DFT results

We ran DFT (PBEsol) on TiNa2Cs2Te4 (C222) (remark: without LO-TO splitting) and found that its highest-frequency Γ mode without LO–TO splitting is 284 1/cm.
When Sn2ZrS2Se4 (P-3m1) is calculated with optB88-vdW (remark: without LO-TO splitting), the highest-frequency Γ mode without LO–TO splitting is 304 1/cm.
When ZnAl2GeN4 (Pm) is calculated with DFT (r2SCAN) (remark: without LO-TO splitting), the highest-frequency Γ mode without LO–TO splitting is 823 1/cm.
We ran DFT (r2SCAN) on CsAlSe3 (Cc) (remark: without LO-TO splitting) and found that its highest-frequency Γ mode without LO–TO splitting is 405 1/cm.
When Sc2H2ClBr3 (P3m1) is calculated with PET-MAD-S 1.6+D3(BJ) (machine-learned potential) (remark: without LO-TO splitting), the highest-frequency Γ mode without LO–TO splitting is 1111 1/cm.
When ordered Mg0.5Hg0.5S0.25Se0.75 (P3m1) is calculated with hybrid DFT (HSE06) (remark: without LO-TO splitting), the highest-frequency Γ mode without LO–TO splitting is 347 1/cm.
We ran DFT (PBEsol) on RhCdTlBr6 (P312) (fixed TlCdRhCl6 cell) (remark: without LO-TO splitting) and found that its highest-frequency Γ mode without LO–TO splitting is 264 1/cm.
When Ru3Ti2Ta (P4/mmm) is calculated with DFT (r2SCAN) (remark: without LO-TO splitting), the highest-frequency Γ mode without LO–TO splitting is 313 1/cm.
We ran DFT (LDA) on N2O (Pnma) (remark: without LO-TO splitting) and found that its highest-frequency Γ mode without LO–TO splitting is 2364 1/cm.
We ran DFT (r2SCAN) on PdLiCsH2 (I4mm) (remark: without LO-TO splitting) and found that its highest-frequency Γ mode without LO–TO splitting is 1844 1/cm.
We ran EAM (force field) on L12 AgPd3 (remark: without LO-TO splitting) and found that its highest-frequency Γ mode without LO–TO splitting is 206 1/cm.
We ran DFT (r2SCAN) on Sc2SSeH2 (P-3m1) (remark: without LO-TO splitting) and found that its highest-frequency Γ mode without LO–TO splitting is 1127 1/cm.
We ran DFT (PBEsol) on Al2SSe2 (Imm2) (remark: without LO-TO splitting) and found that its highest-frequency Γ mode without LO–TO splitting is 477 1/cm.
When Li2YO6I (R-3) (at 12 GPa) is calculated with DFT (PBEsol) (remark: without LO-TO splitting), the highest-frequency Γ mode without LO–TO splitting is 794 1/cm.
We ran PET-OMAD-S (machine-learned potential) on BaKSb (P6_3/mmc) (remark: without LO-TO splitting) and found that its highest-frequency Γ mode without LO–TO splitting is 131 1/cm.
When GaBP2 (R3m) is calculated with MACE-MPA-0 (machine-learned potential) (remark: without LO-TO splitting), the highest-frequency Γ mode without LO–TO splitting is 550 1/cm.